DFT results

- Cl at the Σ3(111)[1-10] coherent twin boundary in fcc Cu, taking the place of copper atoms, 3.01 solute atoms per square nanometre: LAK + Landauer transport (remark: the same calculation in r2SCAN missed its lab check on pure metals' clean boundaries; the solute hardly binds there; the solute's site lies off the boundary plane; may not be converged) additional specific resistance due to the solute 0.492 fΩ m², resistance–area product (RA) 0.517 fΩ m², mean electron reflection probability 36.6 %, G/A (Landauer) 0.7067 ×10¹⁵ S/m²
- Al at the Σ3(111)[1-10] coherent twin boundary in fcc Ir, taking the place of iridium atoms, 5.21 solute atoms per square nanometre: LAK + Landauer transport (remark: the same calculation in r2SCAN missed its lab check on pure metals' clean boundaries; may not be converged) additional specific resistance due to the solute 0.596 fΩ m², resistance–area product (RA) 0.696 fΩ m², mean electron reflection probability 56.4 %, G/A (Landauer) 0.8109 ×10¹⁵ S/m²
- bcc W asymmetric Σ27 35.4° (1 -4 1)/(-11 -4 5) grain boundary with interstitial C, number 41 of 77 candidate sites, most stable first, ranked by a machine-learned force field, solute areal density 0.78 nm⁻²: PBEsol + Landauer transport (remark: the same calculation in r2SCAN missed its lab check on pure metals' clean boundaries) additional specific resistance due to the solute 0.087 fΩ m², resistance–area product (RA) 1.45 fΩ m², 1 − T̄ for electrons incident from the (1 -4 1) grain (T̄ = mean transmission probability) 58.1 %, 1 − T̄ for electrons incident from the (-11 -4 5) grain (T̄ = mean transmission probability) 57.3 %, G/A (Landauer) 0.3972 ×10¹⁵ S/m²
- Zn substituting for Al at the Σ3 (112)[1-10] symmetric tilt grain boundary in CsCl-type NiAl, 4.98 solute atoms per nm²: r2SCAN + Landauer transport (remark: this method missed its lab check on pure metals' clean boundaries; may not be converged) additional specific resistance due to the solute 0.051 fΩ m², resistance–area product (RA) 0.342 fΩ m², mean electron reflection probability 26.4 %, G/A (Landauer) 0.7712 ×10¹⁵ S/m²
- H-doped Σ7 (0001) twist grain boundary of hcp Ru, interstitial impurity, 2.26 impurity atoms per nm²: LAK + Landauer transport (remark: the same calculation in r2SCAN missed its lab check on pure metals' clean boundaries; may not be converged) additional specific resistance due to the solute 0.014 fΩ m², resistance–area product (RA) 0.647 fΩ m², mean electron reflection probability 52.3 %, G/A (Landauer) 0.8083 ×10¹⁵ S/m²
- H-decorated Σ19 (116)/[1-10] STGB in BCC Mo, interstitial impurity, 1.63 impurity atoms per nm²: r2SCAN + Landauer transport (remark: this method missed its lab check on pure metals' clean boundaries; may not be converged) additional specific resistance due to the solute -0.016 fΩ m², resistance–area product (RA) 0.835 fΩ m², mean electron reflection probability 50.8 %, G/A (Landauer) 0.6078 ×10¹⁵ S/m²
- Cl substituting for Ru at the Σ3 (112)[1-10] symmetric tilt grain boundary in CsCl-type RuAl, 1.15 solute atoms per nm²: LAK + Landauer transport (remark: the same calculation in r2SCAN missed its lab check on pure metals' clean boundaries; may not be converged) additional specific resistance due to the solute 0.384 fΩ m², resistance–area product (RA) 1.08 fΩ m², mean electron reflection probability 59.6 %, G/A (Landauer) 0.5511 ×10¹⁵ S/m²
- S substituting for Cu at the (211) twin boundary in θ-CuAl2, with 2.71 solute atoms per square nanometre: PBEsol + Landauer transport (remark: the same calculation in r2SCAN missed its lab check on pure metals' clean boundaries; may include another fault beside the boundary; the solute changed the boundary's structure; may not be converged) additional specific resistance due to the solute 0.293 fΩ m², resistance–area product (RA) 1.16 fΩ m², mean electron reflection probability 53.4 %, G/A (Landauer) 0.4604 ×10¹⁵ S/m²
- P substituting for Al at the Σ3 (112)[1-10] symmetric tilt grain boundary in L12 Al3Sc, with 0.61 solute atoms per square nanometre: PBEsol + Landauer transport (remark: the same calculation in r2SCAN missed its lab check on pure metals' clean boundaries; may not be converged) additional specific resistance due to the solute 0.020 fΩ m², resistance–area product (RA) 1.75 fΩ m², mean electron reflection probability 49.7 %, G/A (Landauer) 0.2837 ×10¹⁵ S/m²
- B substituting for Si at the Σ3 (112)[1-10] symmetric tilt grain boundary in fluorite CoSi2, with 0.96 solute atoms per square nanometre: r2SCAN + Landauer transport (remark: this method missed its lab check on pure metals' clean boundaries; may not be converged) additional specific resistance due to the solute 0.080 fΩ m², resistance–area product (RA) 1.79 fΩ m², mean electron reflection probability 59.2 %, G/A (Landauer) 0.3307 ×10¹⁵ S/m²
- H-doped Σ3 (112)[1-10] symmetric tilt grain boundary of fcc Rh, interstitial impurity, 5.65 impurity atoms per nm²: r2SCAN + Landauer transport (remark: this method missed its lab check on pure metals' clean boundaries; may not be converged) additional specific resistance due to the solute -0.010 fΩ m², resistance–area product (RA) 0.358 fΩ m², mean electron reflection probability 45.3 %, G/A (Landauer) 1.265 ×10¹⁵ S/m²
- P substituting for Ti at the (011) twin boundary in C54 TiSi2, 0.88 solute atoms per nm², with a the shortest axis and c the longest: LAK + Landauer transport (remark: the same calculation in r2SCAN missed its lab check on pure metals' clean boundaries; may not be converged) additional specific resistance due to the solute 0.315 fΩ m², resistance–area product (RA) 1.13 fΩ m², mean electron reflection probability 41.0 %, G/A (Landauer) 0.3631 ×10¹⁵ S/m²